Crystal & Symmetry & Method & Result \\
\hline
Sn$_{4}$Cu$_{2}$NbZr & P4mm & r²SCAN & mean Bader effective charge Q$_{B}$ of Zr 1.35 e; mean Bader effective charge Q$_{B}$ of Nb 0.82 e; mean Bader effective charge Q$_{B}$ of Cu -0.29 e; mean Bader effective charge Q$_{B}$ of Sn -0.40 e \\
SnNaKF$_{6}$ & P312 & r²SCAN & hole eff. mass (c direction) 40 m_e \\
CrNaGeS$_{3}$ & P2$_{1}$/m & r2SCAN+rVV10 & electric field gradient V$_{zz}$ at Na -0.66 ×10²¹ V/m²; electric field gradient asymmetry η at the sodium nucleus 0.53; Na NQCC (absolute value) 1.66 MHz; highest nuclear quadrupole resonance frequency of sodium 0.867 MHz; electric field gradient V$_{zz}$ at Cr 0.43 ×10²¹ V/m²; electric field gradient asymmetry η at the chromium nucleus 0.49 \\
MnCs$_{2}$Br$_{5}$ & P4/mmm & r2SCAN+U+rVV10 & electron effective mass m$_{n}$* (density of states) 9.7 m_e; N$_{c}$ at 300 K 7.6e+20 per cm³; E(next same-spin CB) − E(lowest CB) 2.73 eV; effective mass of holes 1.2 m_e; effective hole mass for density of states calculations 2.7 m_e; hole effective density of states (Nv) at 300 K 1.1e+20 per cm³ \\